Calculated properties

When a Co atom (bonded to 4 C and Co, and to Si of the surface) of intact adsorbed Co2(CO)8 on CoSi2(111) (bare, Si-Co-Si termination) (surface coverage 0.91 nm⁻²) is calculated with r2SCAN+rVV10 (remark: at best metastable, as a reacted form is lower), the shortest Co-C bond distance is 1.78 angstrom, the length of the longest cobalt–carbon bond is 1.95 angstrom, the interatomic distance between bonded Co atoms is 2.71 angstrom, the Co–Si(surf) bond length is 2.41 angstrom and the height relative to the topmost heavy atom of the surface before adsorption is 2.4 angstrom.